DFT results

| Formula | Symmetry | Case | Theory | Remark | Result |
|---|---|---|---|---|---|
| Be3CdZn3Se7 | R3m | - | PBEsol | doubtful | mean electronic dielectric constant ε∞ 6.914; mean phonon thermal conductivity κph at a temperature of 300 K 8.039 W/m-K; basal-plane (⊥ c) lattice thermal conductivity at T = 300 K 9.756 W/m-K; c-axis κ_lat at 300 K 4.606 W/m-K; average lattice thermal conductivity of the isotopically pure crystal at 300 K 8.535 W/m-K; zero-frequency electronic refractive index (directional average) 2.630 |
| Nb5Ru | #123 | +0.8% uniaxial strain along [100] | r²SCAN | without LO-TO splitting | ω_max(Γ) 248 cm⁻¹ |
| TaTiVN3 | #174 | - | r²SCAN | - | average volume per atom 10.4 Å³/atom |
| CaAgAl4 | F-43m | - | PBEsol | - | calculated band-gap energy 0.00 eV |